Simulation summary

IrCuO4 (I41md), neutral iridium-site vacancy (V_Ir), 24-site supercell by r²SCAN → mean outward shift of the defect site's first shell of neighbours 0.100 Å, largest shift of a host atom 0.614 Å
SrAgBiSe3 (P21/m), (0 1 0) slab, 6.3-Å-thick slab by PET-MAD-S 1.6 (machine-learned potential) → surface energy 0.63 J/m²
VGe2 (Fmmm) by r²SCAN → density 7.508 g/cm³, mean distance to the nearest neighbour 2.639 Å, mean distance from V to its 10 nearest neighbours 2.677 Å
Np2TaRh9 (P-3m1) by r²SCAN → density of states within about 0.4 eV of the Fermi level 1.059 states/eV per atom, spin polarisation near the Fermi level 30.79 %, largest spin moment on one atom 2.732 μB